Computed values

formula	symmetry	method	elastic shear modulus [GPa]	Young modulus [GPa]
Cd8TeS15	R3	r2SCAN+rVV10	26	69
Cu2IrO3	C2/m	r2SCAN	32	91
Fe2(SeO3)2(SeO4)	P-1	r2SCAN+U	27	70
Ge1 O36 Si1 Sr12 Ti10	P2/m	r2SCAN	119	295